Simulation summary

crystal; symmetry; method; sizes of the largest moments within atomic spheres (Ag) [μB]; sizes of the largest moments within atomic spheres (Cl) [μB]
Ag3SiCl2F6; C2/m; HSE; 0.41; 0.13